According to HSE06 on r²SCAN geometries, a Ga atom (neighbours O at 1.83, 1.89 and 1.96 Å; H at 1.57 Å; nearest metal Ga at 3.00 Å; 1.57 Å from the defect) at an O vacancy holding two H (charge +2; as one H on metal and a hydroxyl; the missing O was bonded to 1 Ga and 2 Zn; nearest metals Ga at 1.8 Å, Zn at 2.5 Å, Zn at 2.8 Å, In at 3.1 Å and Ga at 3.7 Å) in reduced-density amorphous InGaZnO4 (ρ = 4.75 g cm⁻³) (remark: such values missed their lab check; a learned potential made the glass) has a ⁷¹Ga C_Q of 33.1 MHz and an asymmetry parameter η of the electric field gradient tensor of 0.71.